DFT results

Formula  Symmetry  Functional  Result
TaTiN2  P4/mmm, no. 123  DFT-r2SCAN  Vzz at the Ta nucleus -4.59 ×10²¹ V/m²; quadrupole asymmetry parameter for tantalum 0.00; Ta quadrupolar coupling constant CQ (absolute value) 351 MHz; highest nuclear quadrupole resonance frequency of tantalum 75.3 MHz
C8H7NO4S  P-1, no. 2  r2SCAN+rVV10  average Bader volume of C 9.3 Å³; average Bader volume of H 5.1 Å³; average Bader volume of O 16.5 Å³; average Bader volume of N 6.8 Å³; average Bader volume of S 22.2 Å³
Al5Au2Y  Immm, no. 71  DFT-r2SCAN  Vzz at the Y nucleus 9.24 ×10²¹ V/m²; quadrupole asymmetry parameter for yttrium 0.09
MnNiI4  R-3m, no. 166  r2SCAN+U+rVV10 shifted to the HSE06 gap  refractive index in the long-wavelength limit 2.27; ε∞ 5.16; n(589 nm) 2.42; optical birefringence (λ → ∞) 0.077; refractive-index anisotropy at 589 nm 0.103; direct absorption onset at α = 1 μm⁻¹ 2.62 eV
IrTl3Cl6  P2_1/c, no. 14  r2SCAN+rVV10  computed E_gap 1.81 eV
W3TiCs2O12  R-3m, no. 166  r2SCAN + SOC  spin-orbit-induced spin splitting in the valence band 0.00 meV; valence-band spin-splitting coefficient α 0.00 eV Å; magnitude of the conduction-band spin splitting 0.00 meV; linear spin-splitting coefficient of the conduction band 0.00 eV Å
Ac2CdMnO6  C2/m  DFT-HSE06  computed minimum vertical gap between the valence and conduction bands 3.45 eV; computed energy gap including spin-orbit interaction 3.26 eV
C5H10F2N2  C2/c, no. 15  r2SCAN+rVV10  computed E_gap 5.67 eV
caesium silver antimony chloride double perovskite  -  r2SCAN+rVV10  effective mass of electrons 0.37 mₑ
CuSrAs2O7  P2_1/c, no. 14  r2SCAN+U  number of electrons in occupied 2p states per O atom 5.0; occupied O 2p band centre relative to the VBM -2.44 eV
NiHfSb  F-43m, no. 216  DFT-r2SCAN  volume per atom 18.7 Å³/atom
UGeO4  I41/a  r2SCAN+U  number of electrons in occupied 4p states per Ge atom 0.9; occupied Ge 4p band centre relative to the VBM -5.81 eV; number of electrons in occupied 2p states per O atom 4.9; occupied O 2p band centre relative to the VBM -4.00 eV
ScY3S4  Cmmm, no. 65  DFT-r2SCAN  average QTAIM charge of Y 1.73 e; average QTAIM charge of Sc 1.61 e; average QTAIM charge of S -1.70 e
P2Se7  P-1, no. 2  r2SCAN+rVV10  C11 24.7 GPa; C12 8.7 GPa; C13 9.2 GPa; C22 46.3 GPa; C23 9.6 GPa; C33 20.0 GPa
elemental selenium (Se)  C2/m, no. 12  r2SCAN+rVV10  nearest-neighbour spacing d(Se–Se) 2.36 angstrom
VNi2Ge  P2_1/m, no. 11  DFT-r2SCAN  bulk modulus 159 GPa